First-principles data

Formula	Theory	Remark	Result
individual Sb adatom at the Ru(0001) B-step with triangular microfacets	PBEsol	-	distance to the closest Ru atom at the foot of the step 2.70 angstrom; Bader partial charge at the base of the step 0.15 e; magnitude of the Hirshfeld-partitioned spin moment at the step foot 0.00 Bohr magnetons
single Mo adatom on a coherently strained Ru bilayer on a substrate of Pt(111)	r2SCAN+rVV10	the added element's arrangement is assumed	adatom–Ru bond length (shortest) at the lowest-barrier diffusion transition state 2.27 angstrom; Δz from the clean surface's topmost atom, at the saddle point of the hop with the lowest activation energy 1.52 angstrom; atoms-in-molecules (AIM) charge at the saddle point of the minimum-barrier hop 0.51 e; absolute Hirshfeld spin moment of the adatom at the saddle point of the easiest hop 0.00 Bohr magnetons